CaPd3 [Pm-3m] by PBEsol -> density 9.00 g/cm³, states at Fermi level 0.87 per eV per atom
hexagonal CdCsBr3 by r2SCAN+rVV10 -> density 4.79 g/cm³, energy above competing phases -19 meV/atom, cohesive energy 2.81 eV/atom [measured: density 4.77 g/cm³ (hexagonal)]
ScTlO2 [R-3m] by HSE06, of the electrons alone, at long wavelengths -> birefringence 0.498, refractive index 2.741
AcAsTe [Pnma] by r2SCAN+D4 -> net moment 0.00 μB per atom
Rb2B2Se7 [C2/c] by r2SCAN, of the electrons alone, at long wavelengths -> birefringence 0.600, refractive index 2.176
InHgSbTe [Pmm2] by r2SCAN+rVV10 -> net moment 0.00 μB per atom
Rb2UZrO6 [P4mm] by r2SCAN -> electronic permittivity 4.74, lowest optical vibration at Γ 103 cm⁻¹, highest vibration at Γ, with the longitudinal shift 766 cm⁻¹, lowest polar vibration 103 cm⁻¹, static birefringence 0.070
BiCuS2 [Pnma] by r2SCAN+D4 -> energy of formation -0.37 eV per atom [measured: formation enthalpy -0.3581 eV/atom (298 K, EMF)]
Ni2KSe2 [I4/mmm] by r2SCAN+rVV10 -> largest atomic moment 0.94 μB, magnetisation 0.27 T, size of the spin polarisation at Fermi level 26 %, lead of parallel spins over the best other order 7 meV per magnetic atom
Rh2H [P-4m2] by PBEsol -> volume 10.2 Å³ per atom
Ta2ScTbO8 [C2] by PBEsol (remark: 4f moments left out) -> net moment 0.00 μB per atom
Pb2CoAc [Cmcm], element: Co by r2SCAN -> mean screening shift of Co 2p3/2 -0.25 eV
ThYb [Pm-3m] by r2SCAN+rVV10 -> density 10.86 g/cm³, energy above competing phases 108 meV/atom, cohesive energy 4.20 eV/atom, states at Fermi level 1.01 per eV per atom
In2Hg2Sr [I4/mmm] by r2SCAN -> density 8.75 g/cm³, energy above competing phases -9 meV/atom, cohesive energy 1.93 eV/atom, states at Fermi level 0.38 per eV per atom
In3TlI2Br2 [P2_1/m] by r2SCAN+rVV10, averaged at 300 K -> mean hole mass 0.32 mₑ
Sb4Te2Se [R-3m], temperature: 300, doping: 20 by a relaxation time of 10 fs in r2SCAN with spin-orbit coupling -> peak power factor with electrons at 300 K for 10 fs 30.0 μW/(cm K²), peak power factor with holes at 300 K for 10 fs 8.8 μW/(cm K²)
NaYS2 [R-3m], temperature: 300 by r2SCAN -> lattice thermal conductivity in its best direction at 300 K by the Boltzmann equation in r2SCAN 5.90 W/(m K), mean lattice thermal conductivity with one isotope of each element at 300 K by the Boltzmann equation in r2SCAN 4.75 W/(m K), share of the heat-carrying phonons' scattering that is by four-phonon collisions at 300 K by the Boltzmann equation in r2SCAN 12 %, free path beyond which half of the heat is carried at 300 K by the Boltzmann equation in r2SCAN 17.7 nm
Al2Be2Cu2Co3 [I4mm] by r2SCAN -> volume 10.3 Å³ per atom
HfHg3Cl6 [P-1] by HSE06+D3 -> theoretical least direct gap 2.73 eV, density 6.28 g/cm³
LuMg2B6 [P6/mmm] by r2SCAN -> energy of formation -0.38 eV per atom
Ba3Ir4Si4 [I-43m] by PBEsol -> resistivity at 300 K 80.9 μΩ cm
L21 ZnNi2Ge by r2SCAN -> spin polarisation of the current, negative for the minority spin 0.0 %, lowest plasma frequency of any direction 6.94 eV, highest plasma frequency of any direction 6.94 eV, resistivity times mean free path 7.2 10⁻¹⁶ Ω m², resistivity times mean free path, along the best axis 7.2 10⁻¹⁶ Ω m², resistivity times mean free path, along the worst axis 7.2 10⁻¹⁶ Ω m²
NbLi3O4 [C2/m] by r2SCAN+rVV10 -> density 3.48 g/cm³, cohesive energy 5.51 eV/atom
Pt2Ca2Na [Immm] by r2SCAN -> net moment 0.00 μB per atom